DFT results

formula  symmetry  system  functional  result  measured
Ba2SnS4  P21/c, no. 14  As substituting for S (site 1 of 4), 1 in 16  DFT-PBE  unit-cell parameter a 8.412 Å; b-axis lattice constant 8.957 Å; c-axis length 12.20 Å; average distance from the impurity site to its closest neighbour 2.609 Å; per-atom volume change ΔV/V_0 0.299 %  -
NbSi2  -  (0001) film, about 13 Å thick  DFT-PBE  unit-cell parameter a 4.812 Å; b-axis lattice constant 8.335 Å; ⟨d_NN⟩ 2.584 Å; thickness d from the bottommost to the topmost atom 11.09 Å  -
CsGeCl3  R3m, no. 160  -  DFT-PBEsol  unit-cell parameter a 7.480 Å; c-axis length 9.220 Å; density 3.478 g/cm³; ⟨d_NN⟩ 2.684 Å; average bond length from Ge to its 3 closest atoms 2.419 Å  CsGeCl3 (hexagonal): density 3.15 g/cm³ (298 K)
NbSSe  P-6m2  I substituting for Se, 1 in 8  PBE+D3(BJ)  unit-cell parameter a 3.374 Å; c-axis length 12.37 Å; average of the 3 shortest interatomic distances from the doping site 2.816 Å; per-atom volume change ΔV/V_0 2.152 %  -
SnSi3  P3m1  -  DFT-r2SCAN  unit-cell parameter a 4.024 Å; c-axis length 6.688 Å; density 3.593 g/cm³; ⟨d_NN⟩ 2.421 Å; average bond length from Si to its 4 closest atoms 2.460 Å  -
rock-salt ZrC  Fm-3m  -  DFT-PBEsol  unit-cell parameter a 4.668 Å  a = 4.683 Å (NaCl type, 296 K)
SnCuO2  P4mm, no. 99  Cd substituting for Cu, 1 in 8  PBE+D3(BJ)  unit-cell parameter a 3.855 Å; c-axis length 4.198 Å; average of the 4 shortest interatomic distances from the doping site 2.317 Å; per-atom volume change ΔV/V_0 3.524 %  -
Ta2NbWC4  P3m1  -  DFT-PBEsol  unit-cell parameter a 3.108 Å; c-axis length 10.52 Å  -
BaScO2I  Cmcm, no. 63  -  DFT-PBEsol  unit-cell parameter a 6.043 Å; b-axis lattice constant 13.73 Å; c-axis length 5.654 Å  -
MgCd3Se2S2  Pm  -  DFT-PBEsol  unit-cell parameter a 6.814 Å; b-axis lattice constant 4.183 Å; c-axis length 7.228 Å; density 4.704 g/cm³; ⟨d_NN⟩ 2.527 Å; average bond length from S to its 4 closest atoms 2.516 Å  -
Rb2PtCl4  P4/mmm, no. 123  Bi substituting for Pt, 1 in 4  DFT-r2SCAN  unit-cell parameter a 7.356 Å; c-axis length 4.291 Å; average of the 4 shortest interatomic distances from the doping site 2.722 Å; per-atom volume change ΔV/V_0 2.404 %  -
ordered SnS0.5Se0.5  -  nanosheet  DFT-PBEsol  unit-cell parameter a 4.126 Å; b-axis lattice constant 4.219 Å; ⟨d_NN⟩ 2.620 Å; thickness d from the bottommost to the topmost atom 2.775 Å; average bond length from Sn to its 3 closest atoms 2.753 Å  -
C15 TiCo2  Fd-3m, no. 227  -  DFT-r2SCAN  unit-cell parameter a 6.578 Å  a = 6.704 Å (cubic)
Nb3CN2  P-6m2  Hf substituting for Nb (next to 3 C and 3 N), 1 in 12  DFT-PBEsol  unit-cell parameter a 2.975 Å; c-axis length 8.553 Å; average of the 6 shortest interatomic distances from the doping site 2.271 Å; per-atom volume change ΔV/V_0 0.875 %  -
NbRu3O8  Cmmm, no. 65  -  DFT-PBE  unit-cell parameter a 6.684 Å; b-axis lattice constant 6.786 Å; c-axis length 5.820 Å  -
YLaSb2Te2  P4mm, no. 99  -  DFT-PBEsol  unit-cell parameter a 4.288 Å; c-axis length 9.345 Å  -